First-principles data

orthorhombic Sr₃Mg₂Au₃Sn in Amm2
functional: r2SCAN+D3(BJ)+SOC
remark: doubtful
density of states N(E) averaged over approximately E_F ± 0.2 eV: 0.546 states/eV per atom

tetragonal SrAu₅Ga in I-4m2
functional: GGA-PBEsol
density of states N(E) averaged over approximately E_F ± 0.2 eV: 0.312 states/eV per atom

tetragonal Ta₈Au (110) surface in I4/mmm, 6.8 Å thick layer
functional: HSE
density of states N(E) averaged over approximately E_F ± 0.2 eV: 0.893 states/eV per atom

rhombohedral Au₄Zn in R-3m
functional: GGA-PBEsol
density of states N(E) averaged over approximately E_F ± 0.2 eV: 0.299 states/eV per atom

tetragonal Nb₄ZnSi (101) surface in P4/mcc, 5.9 Å thick layer
functional: r²SCAN
density of states N(E) averaged over approximately E_F ± 0.2 eV: 0.860 states/eV per atom

TiTaMn, film with its surfaces parallel to the (110) planes, roughly 11 Å in thickness, outermost Mn sites occupied by V
functional: r²SCAN
density of states N(E) averaged over approximately E_F ± 0.2 eV: 1.063 states/eV per atom

tetragonal Ir₅Rh₄ in I4/mmm
functional: HSE
density of states N(E) averaged over approximately E_F ± 0.2 eV: 0.768 states/eV per atom

tetragonal LaNiRhSn₂ (100) surface in P4/nmm, 6.6 Å thick layer
functional: GGA-PBEsol
density of states N(E) averaged over approximately E_F ± 0.2 eV: 0.930 states/eV per atom

SrPt2CuSi2, (10-10) film, about 11 Å thick (on the ordered crystal's own axes), with Ni for the outermost Pt
functional: r²SCAN
remark: doubtful
density of states N(E) averaged over approximately E_F ± 0.2 eV: 0.364 states/eV per atom

tetragonal LaRuGe₃ (100) surface in I4mm, 6.6 Å thick layer
functional: r2SCAN+SOC
density of states N(E) averaged over approximately E_F ± 0.2 eV: 0.499 states/eV per atom

trigonal Sr₂LaTe₃ (10-10) surface in P-3m1, 11.9 Å thick layer
functional: MVS
density of states N(E) averaged over approximately E_F ± 0.2 eV: 0.536 states/eV per atom

tetragonal ScZr₂Ni₂ (100) surface in P4/mbm, 10.9 Å thick layer
functional: HSE12s
density of states N(E) averaged over approximately E_F ± 0.2 eV: 0.602 states/eV per atom

CaCuP2, (100) film, about 10 Å thick (on the ordered crystal's own axes), with Sr for the outermost Ca
functional: r²SCAN
remark: doubtful
density of states N(E) averaged over approximately E_F ± 0.2 eV: 0.341 states/eV per atom

Co2Pt in Pnma, (100) surface, 10.3 Å film
functional: GGA-PBEsol
density of states N(E) averaged over approximately E_F ± 0.2 eV: 1.094 states/eV per atom
spin polarization ratio near the Fermi energy: -62.94 %
largest local magnetic moment (spin contribution): 1.983 μB

orthorhombic Au₂Ag₃ (001) surface in Immm, 7.2 Å thick layer
functional: v2-sregTM
density of states N(E) averaged over approximately E_F ± 0.2 eV: 0.290 states/eV per atom

tetragonal Zr₂PdGa in P4/mmm
functional: LDA
density of states N(E) averaged over approximately E_F ± 0.2 eV: 0.706 states/eV per atom

orthorhombic TaMoSi (010) surface in Ima2, 9.0 Å thick layer
functional: HSE
density of states N(E) averaged over approximately E_F ± 0.2 eV: 0.709 states/eV per atom

cubic TiNbWAl (110) surface in F-43m, 11.2 Å thick layer
functional: r²SCAN
density of states N(E) averaged over approximately E_F ± 0.2 eV: 0.606 states/eV per atom

tetragonal MoPt₅Cu₄ (110) surface in P4/mmm, 3.9 Å thick layer
functional: r²SCAN
density of states N(E) averaged over approximately E_F ± 0.2 eV: 0.995 states/eV per atom

hexagonal Y₃Ir₂AgIn₃ (10-10) surface in P-62m, 6.6 Å thick layer
functional: GGA-PBEsol
remark: doubtful
density of states N(E) averaged over approximately E_F ± 0.2 eV: 0.804 states/eV per atom

In2SbTe in P4/mmm, (110) surface, 12.2 Å film
functional: GGA-PBEsol
density of states N(E) averaged over approximately E_F ± 0.2 eV: 0.370 states/eV per atom

MgFe₆Ge₄, film with its surfaces parallel to the (0001) planes, approximately 13 Å thick, indexed in the ordered unit cell, with Pb on the outermost Ge sites
functional: GGA-PBEsol
density of states N(E) averaged over approximately E_F ± 0.2 eV: 0.912 states/eV per atom
spin polarization ratio near the Fermi energy: -52.58 %
largest local magnetic moment (spin contribution): 1.978 μB

cubic La₂NiGa₆ in Fm-3m
functional: GGA-PBEsol
density of states N(E) averaged over approximately E_F ± 0.2 eV: 0.324 states/eV per atom
arithmetic mean of the Voigt and Reuss shear moduli: 43.47 GPa
polycrystalline Young's modulus (Hill): 111.7 GPa
elastic tensor component C11: 168.0 GPa
elastic tensor component C12: 45.59 GPa
elastic tensor component C44: 34.48 GPa

tetragonal RuCo₂CuAl₄ (100) surface in I4/mmm, 5.9 Å thick layer
functional: HSE
density of states N(E) averaged over approximately E_F ± 0.2 eV: 0.313 states/eV per atom
spin polarization ratio near the Fermi energy: -4.70 %
largest local magnetic moment (spin contribution): 1.672 μB

WCo5Al4 in P4/mmm, (101) surface, 10.9 Å film
functional: HSE
density of states N(E) averaged over approximately E_F ± 0.2 eV: 0.256 states/eV per atom

tetragonal SrLa₄Pt₄ in I4/m
functional: BEEF-vdW
density of states N(E) averaged over approximately E_F ± 0.2 eV: 0.657 states/eV per atom

HfTi3C2N2 in R3m, (11-20) surface, 4.6 Å film
functional: GGA-PBEsol
density of states N(E) averaged over approximately E_F ± 0.2 eV: 0.432 states/eV per atom

KZrTe₂, film with its surfaces parallel to the (11-20) planes, slab thickness of about 8 Å, surface indexed in the ordered cell
functional: r²SCAN
density of states N(E) averaged over approximately E_F ± 0.2 eV: 0.546 states/eV per atom

CuClI in C2/m, sheet, 2 layers
functional: r2SCAN+rVV10
density of states N(E) averaged over approximately E_F ± 0.2 eV: 0.625 states/eV per atom

rhombohedral Ag₈Cu (0001) surface in R-3, 20.8 Å thick layer
functional: GGA-PBEsol
density of states N(E) averaged over approximately E_F ± 0.2 eV: 0.283 states/eV per atom

cubic ZrCd₃ (111) surface in Pm-3m, 12.5 Å thick layer
functional: HSE03
density of states N(E) averaged over approximately E_F ± 0.2 eV: 0.700 states/eV per atom

tetragonal Zr₄TaC₄ (100) surface in I4/m, 14.5 Å thick layer
functional: HSE
density of states N(E) averaged over approximately E_F ± 0.2 eV: 0.377 states/eV per atom